We ran r2SCAN meta-GGA on the (101) surface of Sc4AgZn (P4/mmm) (9.4 Å film) and found that its E_surf is 1.53 J/m^2. When a (100)-oriented surface of In2CuAsS2 (I-4m2, no. 119) (t_film = 6.1 Å) is calculated with rev-vdW-DF2 (remark: doubtful: it includes the strain energy of another functional's geometry), the E_surf is 0.61 J/m^2. When a (010)-oriented surface of Ag2AsSe3 (Imm2, no. 44) (t_film = 18.0 Å) is calculated with r2SCAN meta-GGA, the E_surf is 0.24 J/m^2. We ran vdW-DF-cx on a (001)-oriented surface of SnVS4 (P21/c, no. 14) (t_film = 9.3 Å) (remark: doubtful: it includes the strain energy of another functional's geometry) and found that its E_surf is 0.55 J/m^2. When the (010) surface of SrI2 (Pbca) (7.6 Å film) is calculated with r2SCAN meta-GGA, the E_surf is 0.15 J/m^2. When a (10-10)-oriented surface of GaMg2 (P-62m, no. 189) (t_film = 13.4 Å) is calculated with DFT-LDA (remark: doubtful: it includes the strain energy of another functional's geometry), the E_surf is 0.88 J/m^2. We ran HSE06 hybrid DFT on a (110)-oriented surface of AgNiSc2 (P4/mmm, no. 123) (t_film = 4.5 Å) (remark: doubtful: it includes the strain energy of another functional's geometry) and found that its E_surf is 1.16 J/m^2. When a (100)-oriented surface of Sc5NO5 (C2/m, no. 12) (t_film = 9.4 Å) is calculated with DFT (PBEsol), the E_surf is 2.59 J/m^2. When a (100)-oriented surface of IrBa2O4 (I4/mmm, no. 139) (t_film = 10.0 Å) is calculated with r2SCAN meta-GGA, the E_surf is 1.06 J/m^2. We ran r²SCAN+SOC on a (110)-oriented surface of PbFrSb (C2/m, no. 12) (t_film = 8.6 Å) (remark: doubtful: it includes the strain energy of another functional's geometry) and found that its E_surf is 0.25 J/m^2. We ran PET-OMat-S (machine-learned potential) on a (110)-oriented surface of ordered ZnSe0.5Te0.5 (I-42d, no. 122) (t_film = 6.2 Å) and found that its E_surf is 0.28 J/m^2. We ran HISS on the (110) surface of Rb2TcBr2I4 (C2/m) (12.3 Å film) (remark: doubtful: it includes the strain energy of another functional's geometry) and found that its E_surf is 0.04 J/m^2. When the (101) surface of La2NiAl4Ge2 (I4/mmm) (12.4 Å film) is calculated with DFT (PBEsol), the E_surf is 1.24 J/m^2. We ran TM on the (001) surface of PtCu (I41/amd) (3.8 Å film) (remark: doubtful: it includes the strain energy of another functional's geometry) and found that its E_surf is 2.37 J/m^2. When a (110)-oriented surface of Al7Ti3 (C2/m, no. 12) (t_film = 3.7 Å) is calculated with DFT-LDA (remark: doubtful: it includes the strain energy of another functional's geometry), the E_surf is 2.01 J/m^2. When the (110) surface of half-Heusler TaCoSn (F-43m) (4.2 Å film) is calculated with PET-OMat-S (machine-learned potential), the E_surf is 1.84 J/m^2.